{"compound": "MgPtPdAg intermetallic", "space_group": "Pmmm, #47", "system": "Pd_{Mg}×, relative to the pure elements, supercell of 32 atoms", "method": "PET-OMat-S (machine-learned potential)", "defect formation enthalpy ΔHf [eV]": 1.77}